When the reaction Hf(CH3)2Cp2* + H* → Hf(CH3)Cp2* + CH4* on Hf/N-terminated HfN(100) is calculated with optB88-vdW//rev-vdW-DF2 (remark: the same calculation in rev-vdW-DF2 missed its lab check; an adsorbed state has a lower form, perhaps behind a barrier; further bonds break past the saddle), the transition-state energy relative to the separately adsorbed reactants is 1.84 eV.
We ran rev-vdW-DF2 on the reaction Pt(CH3)2(cod)* + H* → Pt(CH3)(cod)* + CH4* on Pt(111) (cod: 1,5-cyclooctadiene) (remark: this method missed its lab check) and found that its transition-state energy relative to the separately adsorbed reactants is 0.82 eV.
When the reaction Rh(MeCp)(chd)* + O* → Rh(MeCp)* + cyclo[CH(O)CH2CH2CHCHCH]* on Rh(111) (chd: 1,3-cyclohexadiene) is calculated with r2SCAN+rVV10//rev-vdW-DF2 (remark: the same calculation in rev-vdW-DF2 missed its lab check; only an estimate, as no saddle converged; the slab's lower magnetic state isn't used; further bonds break past the saddle), the transition-state energy relative to the separately adsorbed reactants is 1.93 eV.
We ran r2SCAN+rVV10//rev-vdW-DF2 on the surface reaction BH3(ads) + I(ads) → BH2(ads) + HI(ads) on Mo(321) bearing 6.3 preadsorbed I per nm² (1.11 nm² cell) (remark: the same calculation in rev-vdW-DF2 missed its lab check on clean surfaces' barriers; the barrier may be too high, as the path starts above the reactants' lowest state; the layer rearranges into a higher form than its reference, and a lower one may exist) and found that its transition-state energy relative to the separately adsorbed reactants is 2.43 eV and its ΔE_TS relative to the clean surface (gas-phase reference for both) is 1.31 eV.
When the reaction Ir(acac)3* + O* → Ir(CH3C(O)CHC(CH2)O)(acac)2* + OH* on Ir(100) (acac: acetylacetonate) is calculated with RPBE//rev-vdW-DF2 (remark: the barrier may be too low, as DFT didn't follow the whole path), the transition-state energy relative to the separately adsorbed reactants is 0.87 eV.
We ran RPBE//rev-vdW-DF2 on the reaction Ru(dmpd)2* + H* → Ru(dmpd)* + Hdmpd* on Ru(0001) (Hdmpd: 2,4-dimethyl-1,3-pentadiene, dmpd: 2,4-dimethylpentadienyl) (remark: the path may rise further; the barrier may be far too high, as the path may not begin at the reactant's lowest pose; only an estimate, as no saddle converged) and found that its transition-state energy relative to the separately adsorbed reactants is 0.66 eV.
When MoOCl4* + SiCl3* → MoOCl3* + SiCl4* over the Mo/Si-terminated (110) surface of the tetragonal polymorph of MoSi2 is calculated with r2SCAN+rVV10//rev-vdW-DF2 (remark: the same calculation in rev-vdW-DF2 missed its lab check), the transition-state energy relative to the separately adsorbed reactants is 0.60 eV.